First-principles data

[r²SCAN] Ge at the Cu(111)/Ta2N(0001) coincidence interface (trigonal Ta2N, Ta-terminated), lowest-energy site, one solute atom per 0.72 nm², 13:9 surface unit cell match, twist angle 13.9°, Ta2N strain -1.2% and -1.2% (remark: an idealized interface, with no sites tried inside the Ta2N): shortest Ge-Cu distance from the solute = 2.40 Å, shortest Ge-Ta distance from the solute = 2.70 Å, Bader charge of solute Ge = -0.35 e, Voronoi volume of the Ge solute = 12.8 Å3